Calculations on the initial uptake of bis(ethylcyclopentadienyl)ruthenium after the inhibitor aniline (100 Pa; a layer with a one-molecule gap in each cell wherever it stays) on clean (0001) surface of ruthenium in comparison with amorphous Al2O3 bearing 7.2 OH per square nanometer (p_precursor = 10 Pa) with transition-state theory on optB88-vdW//r2SCAN+rVV10 (no better than guessing on published processes) (remark: r2SCAN+rVV10 missed its lab check on sticking probabilities; first steps on ideal surfaces, not a film's selectivity; one patch of a glass that a learned potential made; the limits are for a further step that takes 1 s or no time; the slab has a lower form; this approach missed its lab check on selectivity; uptake on Ru(0001) may be too high) yield a lower estimate of log10 of the relative uptake rate, Ru(0001) vs. Al2O3, at T = 150 °C of 0.0 and a log10(uptake rate on Ru(0001) / uptake rate on Al2O3) at 150 °C, upper limit of 14.1.